SrIr2Zn5 (space group Immm)
functional: r2SCAN meta-GGA
abs(C<sub>Q</sub>) for Ir: 121 MHz
Ir NQR frequency ν<sub>NQR</sub> (highest line): 63.3 MHz

In<sub>2</sub>Au<sub>2</sub>Mg<sub>2</sub>Ca (space group R-3m)
functional: r2SCAN meta-GGA
Au-site field-gradient asymmetry parameter: 0.00
abs(C<sub>Q</sub>) for Au: 247 MHz
Au NQR frequency ν<sub>NQR</sub> (highest line): 124 MHz

LaZnSn (space group P63/mmc), holes
functional: HSE06 + spin-orbit coupling
thermopower S with 1e+21 carriers/cm³ at 300 K: 5 μV K⁻¹

V<sub>2</sub>ZrCaO<sub>8</sub> (space group I-4m2), vanadium antisite on the Zr site
functional: r²SCAN with HSE06 band edges
zero-phonon energy for electron capture at a centre of charge +1: 2.22 eV
relaxation energy for electron capture in charge state +1: 0.82 eV
mean energy of the phonons coupled to electron capture by a center of charge +1: 83 meV
classical energy barrier to non-radiative electron capture by the defect in charge state +1: 0.60 eV
free-to-bound emission peak (radiative electron capture, initial q = +1): 1.41 eV
emission FWHM at 300 K for electron capture in charge state +1: 0.64 eV

InBiBa<sub>2</sub>S<sub>5</sub> (space group Cmc2<sub>1</sub>)
functional: r²SCAN + spin-orbit coupling
S<sub>b</sub> (undoped, 900 K): -32 μV K⁻¹

ferroelectric RbH<sub>2</sub>PO<sub>4</sub>
functional: r2SCAN meta-GGA
root-mean-square displacement of Rb along one axis at 298 K: 0.147 angstrom
root-mean-square displacement of H along one axis at 298 K: 0.168 angstrom
root-mean-square displacement of P along one axis at 298 K: 0.120 angstrom
root-mean-square displacement of O along one axis at 298 K: 0.143 angstrom

ordered Mg<sub>0.2</sub>Cd<sub>0.8</sub>S (space group R3m), Mn substituting for Mg, in the growth that favours it most
functional: r²SCAN+rVV10 with HSE06 band edges
E<sub>form</sub> at the VBM (q = 0): 0.01 eV

V4Ge2CN (space group P-3m1)
functional: r2SCAN meta-GGA
remark: The state that began with all its spins parallel has lost its moments, and lies 13 meV per spin above this order in r2SCAN, which is far less than parallel spins do in the model. So its spins don't follow the model, and none of these values can be relied on
Néel temperature: 238 K
paramagnetic Curie–Weiss temperature: -585 K
spin-wave bandwidth: 186 meV
speed of the fastest magnons: 68 km/s